At the r2SCAN+rVV10 shifted to the HSE06 gap level, C12H10N2O3 (P-1, no. 2) shows a lowest photon energy with direct absorption coefficient α_dir ≥ 1 μm⁻¹ of 2.92 eV, a calculated optical absorption onset relative to Eg of 0.00 eV, a lowest photon energy with direct absorption coefficient α_dir ≥ 10 μm⁻¹ of 3.53 eV, a direct contribution to the absorption coefficient at 589 nm of 0.00 per μm and a photovoltaic efficiency limit of a 0.5 μm film from direct optical transitions of 5.4 %.
At the r2SCAN shifted to the HSE06 gap level, sodium platinum fluoride (Na2PtF6) (P321, no. 150) shows a lowest photon energy with direct absorption coefficient α_dir ≥ 1 μm⁻¹ of 5.14 eV, a calculated optical absorption onset relative to Eg of 0.10 eV, a lowest photon energy with direct absorption coefficient α_dir ≥ 10 μm⁻¹ of 7.68 eV, a direct contribution to the absorption coefficient at 589 nm of 0.00 per μm and a photovoltaic efficiency limit of a 0.5 μm film from direct optical transitions of 0.0 %.
According to r2SCAN shifted to the HSE06 gap with spin–orbit coupling, Rb2UO2Cl4·2H2O (P-1) has a lowest photon energy with direct absorption coefficient α_dir ≥ 1 μm⁻¹ of 4.21 eV, a calculated optical absorption onset relative to Eg of 0.20 eV, a lowest photon energy with direct absorption coefficient α_dir ≥ 10 μm⁻¹ of 4.46 eV, a direct contribution to the absorption coefficient at 589 nm of 0.00 per μm and a photovoltaic efficiency limit of a 0.5 μm film from direct optical transitions of 0.0 %.
At the r2SCAN+rVV10 shifted to the HSE06 gap level, cesium rubidium bismuth chloride (CsRb2Bi2Cl9) (P-3m1, no. 164) shows a lowest photon energy with direct absorption coefficient α_dir ≥ 1 μm⁻¹ of 3.85 eV, a calculated optical absorption onset relative to Eg of 0.04 eV, a lowest photon energy with direct absorption coefficient α_dir ≥ 10 μm⁻¹ of 4.14 eV, a direct contribution to the absorption coefficient at 589 nm of 0.00 per μm and a photovoltaic efficiency limit of a 0.5 μm film from direct optical transitions of 0.2 %.